First-principles data

The (100) surface of CaNiGeH (space group P4/nmm) (7.9 Å film) was studied in MS2, where its D(E) averaged from about 0.2 eV below to about 0.2 eV above EF equals 0.204 states/eV per atom.
The neutral La vacancy in Pt3LaSi (space group Pm) (supercell size: 30 atoms) was studied in DFT-PBEsol, where its D(E) averaged from about 0.4 eV below to about 0.4 eV above EF equals 0.392 states/eV per atom.